{"compound": "PtSnTiS6", "space_group": "R3", "method": "SevenNet-0+D3(BJ) (machine-learned potential)", "remark": "doubtful: it relaxed to a cell whose proportions differ from the given one's by over 8%", "Voigt–Reuss–Hill shear modulus [GPa]": 13.09, "VRH Young's modulus [GPa]": 35.68, "elastic modulus C11 [GPa]": 103.4, "elastic modulus C12 [GPa]": 42.96, "elastic modulus C13 [GPa]": 25.39, "elastic modulus C33 [GPa]": 43.13}
{"compound": "PtNi2Co21", "space_group": "Immm", "method": "EAM (force field)", "Voigt–Reuss–Hill shear modulus [GPa]": 60.83, "VRH Young's modulus [GPa]": 163.8, "highest phonon frequency at q = 0 for the cell used in the calculation [cm⁻¹]": 312.9, "E_mix (ref. Co7Pt and Co7Ni, both Fm-3m) [meV/atom]": -2.025, "VRH Poisson's ratio": 0.346, "polycrystalline P-wave velocity [km/s]": 5.209}
{"compound": "In2CuNi2", "space_group": "P-3m1", "method": "SevenNet-0 (machine-learned potential)", "Voigt–Reuss–Hill shear modulus [GPa]": 25.86, "VRH Young's modulus [GPa]": 72.41, "elastic modulus C11 [GPa]": 161.0, "elastic modulus C12 [GPa]": 112.5, "elastic modulus C13 [GPa]": 92.25, "elastic modulus C33 [GPa]": 172.0}
{"compound": "Al2Ag2STe3", "space_group": "C2", "method": "PET-OMAD-S (machine-learned potential)", "Voigt–Reuss–Hill shear modulus [GPa]": 17.31, "VRH Young's modulus [GPa]": 46.51, "highest phonon frequency at q = 0 for the cell used in the calculation [cm⁻¹]": 390.4, "VRH Poisson's ratio": 0.343, "polycrystalline P-wave velocity [km/s]": 3.736, "isotropic aggregate VS [km/s]": 1.825}